DFT results

compound	symmetry	case	theory	remark	result
Cs2MgFeH6	P-3m1	-	HSE06	-	Voigt–Reuss–Hill shear modulus 13.20 GPa; Hill-averaged Young's modulus 33.00 GPa; C11 36.09 GPa; C12 14.96 GPa; C13 -0.10 GPa; C33 109.0 GPa
Si6C5Ge	Pm, monoclinic	-	r2SCAN	-	unit-cell parameter a 5.616 angstrom; b-axis length 3.159 angstrom; c-axis length 7.941 angstrom; interaxial angle β in the conventional cell 90.17 degrees
HfMoPt4Si6	Pm, monoclinic	Ge atom occupying a Si lattice site (Ge_Si) (next to 2 Hf, 2 Mo and 2 Pt), site fraction 1/12	r2SCAN	-	density of states N(E) averaged over approximately EF ± 0.4 eV 0.266 states/eV per atom
La2Ag3Cu2	C2/m, monoclinic	neutral interstitial N (N_i), simulation box of 28 atoms	r2SCAN	-	maximum change in position of a host atom 0.149 angstrom
NaHgF3(11-20)	R3c, rhombohedral	film thickness 5.9 Å	HSE06	-	calculated energy gap 4.15 eV
Pd5SnSe	P4/mmm, tetragonal	Ge atom occupying a Sn lattice site (Ge_Sn), site fraction 1/4	BEEF-vdW	doubtful: it includes the strain energy of another functional's geometry	energy of substitution 0.76 eV
Sc3Ir2CoSn3	P-62m, hexagonal	neutral antisite Sn on the Ir sublattice (Sn_Ir), relative to the pure elements, supercell of 27 atoms	r²SCAN+rVV10	doubtful: it includes the strain energy of another functional's geometry	defect formation enthalpy ΔHf 1.31 eV
MgTiCu4In2	P4/mmm, tetragonal	Pd atom occupying a Cu lattice site (Pd_Cu), site fraction 1/16	GAM	doubtful: it includes the strain energy of another functional's geometry	energy of substitution -1.03 eV
Ag4Sn2Se5(10-11)	R-3m, rhombohedral	film thickness 7.2 Å	HISS	doubtful: it includes the strain energy of another functional's geometry	surface formation energy 0.12 J/m^2
KAgCO3	Ibca, orthorhombic	F atom occupying an O lattice site (F_O) (4-fold site), site fraction 1/12	HSE06	-	calculated max. energy gap near EF 1.652 eV; calculated HOMO-LUMO energy gap ΔEHL 0.838 eV; M_tot per cell 1 Bohr magnetons; largest local spin magnetic moment μ_spin 0.076 Bohr magnetons
Ba4NaAgLi2Te4F4	I-42m, tetragonal	-	HSE06	-	E_mix (ref. Ba2AgLiTe2F2 and Ba2NaLiTe2F2, both P-4m2) 1.751 meV/atom
Mg4MnSTe4	I-4	-	HISS	-	calculated energy gap 3.22 eV
Ti5CuAl4	P4/mmm, tetragonal	-	r2SCAN	-	softest optical mode frequency at q = 0 (negative if unstable) 83.51 cm⁻¹
stannite Cu2HgSnSe4	I-42m, tetragonal	-	PBEsol	-	ΔHf -0.27 eV per atom
Pt2Cu2Al	R-3m	-	r2SCAN	-	unit-cell parameter a 2.728 angstrom; c-axis length 32.10 angstrom
MgZr2Sn	I4/mmm	(100) surface, 4.3 Å film	HSE06	-	density of states N(E) averaged over approximately EF ± 0.2 eV 1.157 states/eV per atom
Ca2Cr2O5	Cm, monoclinic	Co atom occupying a Cr lattice site (Co_Cr) (4-fold site), site fraction 1/8	r2SCAN	not the ground state	M_tot per cell 23 Bohr magnetons; largest local spin magnetic moment μ_spin 2.505 Bohr magnetons
Fe9Al2Ga	Immm	-	PBEsol+DMFT	-	largest paramagnetic-state d-shell local moment at long times 2.228 Bohr magnetons; maximum instantaneous local moment of a d shell 2.548 Bohr magnetons
CoPt4Cu5	P-1, triclinic	-	r²SCAN+rVV10	-	ΔHf -0.13 eV per atom
V2Sn(101)	I4/mmm, tetragonal	film thickness 12.1 Å	r2SCAN	-	density of states N(E) averaged over approximately EF ± 0.2 eV 0.877 states/eV per atom
Cu2Al2Se3Te	C2, monoclinic	Bi atom occupying a Se lattice site (Bi_Se) (site 2 of 2), site fraction 1/12	MS0	doubtful: it includes the strain energy of another functional's geometry	energy of substitution 2.50 eV
In3PAs2	P3m1, trigonal	neutral As monovacancy (V_As) (site 1 of 4), relative to the pure elements, supercell of 48 atoms	PBEsol	-	defect formation enthalpy ΔHf 2.27 eV
CrAg8	I4/mmm, tetragonal	neutral Ag monovacancy (V_Ag) (next to 11 Ag and 1 Cr), in the chromium-rich limit, using a cell of 27 atoms	MACE-MPA-0 (machine-learned potential)	-	defect formation enthalpy ΔHf 0.94 eV
Y6C2N	C2/m	(010) surface, 3.5 Å film	r2SCAN	-	average nearest-neighbor distance 2.215 angstrom; slab thickness d between the centres of the outermost atoms 2.817 angstrom; minimum nearest-neighbour distance 2.190 angstrom